formula, symmetry, case, method, remark, result
Cr₂TeO₆, -, "slab model of the (001) surface, roughly 9 Å in thickness, outermost O sites occupied by S", PBEsol, -, E_vac − E_VBM 5.40 eV
CaYS₂, -, "slab model of the (110) surface, film thickness ~11 Å, {100}-oriented with respect to the parent cubic axes", HSE06, -, calculated band gap Eg 0.00 eV
SrPtGa3, Cmcm, "(100) surface, 6.3 Å film", r2SCAN+SOC, -, density of states within about 0.2 eV of the Fermi energy 0.450 states/eV per atom
La₂WO₆, No. 14, "oxygen-site chlorine (site 2 of 3), with 4.17% chlorine", HSE06, -, unit-cell edge length a 5.650 Å; cell length b 6.236 Å; cell parameter along the c axis 9.449 Å; average distance from the dopant atom to the nearest neighboring atom 2.791 Å; relative change in volume per atom 1.701 %
AsSeCl, No. 156, "two-dimensional (2D) nanosheet, 1-layer", PBEsol+D3(BJ)+SOC, -, electron band mass 0.19 m0
Zr₃Pt₂PdZn₃, No. 189, -, PBEsol, -, wavenumber of the lowest-lying optical phonon at the Brillouin zone centre (negative if imaginary) 97.44 cm⁻¹
MgBi₂Te₄, No. 166, "two-dimensional (2D) nanosheet, number of layers: 2", r2SCAN+D3(BJ), doubtful, electron band mass 0.12 m0
IrCo2NiGa4, R-3m, "(10-10) surface, 4.7 Å film", PBEsol, -, net spin moment 0.08 Bohr magnetons per atom